Within r²SCAN, an O atom (bonded to 1 Ga and 2 Zn; 3.08 Å from the defect) at an O vacancy (charge 0; the missing O was bonded to 1 In, 1 Ga and 2 Zn; nearest metals Ga at 1.7 Å, Zn at 1.7 Å, In at 2.6 Å, Zn at 2.8 Å and Ga at 3.7 Å) in amorphous InGaZnO4 (cooled at 3 K/ps) (remark: such values missed their lab check; a learned potential made the glass) is found to have a ¹⁷O QCC (C_Q) of 4.64 MHz and an asymmetry parameter of the nuclear quadrupole interaction of 0.75.